Formula	Space group	Method	Theoretical band gap [eV]
Hf4Ta2O13	Ima2	HSE06 hybrid DFT	4.4